At the PBEsol level, tantalum diarsenide (C2/m, no. 12) shows an atomic volume of 17.7 A^3/atom.
At the MACE-MPA-0 (machine-learned potential) level, Bi$_{2}$Mg$_{4}$O (I4/mmm, no. 139) shows a Hill-averaged shear modulus G$_{H}$ of 27.14 GPa, an E$_{VRH}$ of 66.96 GPa, a stiffness matrix element C11 of 76.78 GPa, a stiffness matrix element C12 of 21.49 GPa, a stiffness matrix element C13 of 24.57 GPa and a stiffness matrix element C33 of 82.68 GPa.